First-principles data

compound	symmetry	case	theory	defect formation enthalpy ΔHf [eV]
K2B4O7	P-1	neutral B vacancy, B-rich	r2SCAN	9.01
Pt3In2Bi	Cmcm	neutral missing In atom (VIn), at the In-rich extreme	r²SCAN+rVV10	3.05
X2-Y2SiO5	C2/c	neutral O vacancy, O-rich	r2SCAN	6.22
BaAu3Bi3	P63/m	neutral missing Bi atom (VBi), at the Bi-rich extreme	r2SCAN	0.93
Mn3Co	Cmcm	neutral missing Co atom (VCo), at the Co-rich extreme	r2SCAN	1.92
K2Si4O9 (potassium tetrasilicate)	P-1	neutral missing O atom (VO), at the O-rich extreme	r2SCAN	5.36
CoHf2N2	I4/mmm	neutral missing N atom (VN), at the N-rich extreme	r2SCAN	3.52
Sc6Rh2In	Immm	neutral Sc vacancy, Sc-rich	r2SCAN	2.02
Mo3S7Cl4	P21/c	neutral missing Mo atom (VMo), at the Mo-rich extreme	r²SCAN+rVV10	4.78
CuGaTeSe	Cc	neutral Cu vacancy, Cu-rich	r2SCAN	0.16
LiMoS2	P-1	neutral missing S atom (VS), at the S-rich extreme	r2SCAN	3.11
AgPTe	Pnma	neutral Ag vacancy, Ag-rich	r2SCAN	0.20
Sr2PdAl3	Cm	neutral missing Pd atom (VPd), at the Pd-rich extreme	r2SCAN	2.28
Sc2CoIn	P4/mmm	neutral missing Sc atom (VSc), at the Sc-rich extreme	r2SCAN	2.47
Cd4TeS3	I-42m	neutral missing S atom (VS), at the S-rich extreme	r²SCAN+rVV10	2.87
Pd2CuAl	Fm-3m	neutral missing Al atom (VAl), at the Al-rich extreme	r2SCAN	2.64
Ba2Mg2MnF10	C2/m	neutral missing Mn atom (VMn), at the Mn-rich extreme	r²SCAN+U	5.19
delafossite SmCuO2	-	neutral missing O atom (VO), at the O-rich extreme	r2SCAN	5.47
Y6Pd2Zn	Immm	neutral Zn vacancy, Zn-rich	PBEsol	1.46
stannite-type silver zinc tin sulfide	-	neutral missing S atom (VS), at the S-rich extreme	r2SCAN	1.54
Ca2Rh12Sb7	P-6	neutral missing Sb atom (VSb), at the Sb-rich extreme	r2SCAN	3.13
Ba8Nb7O24	P-3m1	neutral missing O atom (VO), at the O-rich extreme	r2SCAN	5.71
Zn2SeS	P-4m2	neutral missing Se atom (VSe), at the Se-rich extreme	HSE06	3.82
Cu2MgSiTe4	I-42m	neutral missing Cu atom (VCu), at the Cu-rich extreme	r²SCAN+rVV10	0.17